{"compound": "2H-MoSe2", "system": "N_i center", "method": "DD-RSH-CAM", "nearest-neighbor N-Se distance (charge state +1) [Å]": 1.82, "nearest-neighbor N-Se distance (charge state 0) [Å]": 1.85, "nearest-neighbor N-Se distance (charge state -1) [Å]": 1.85}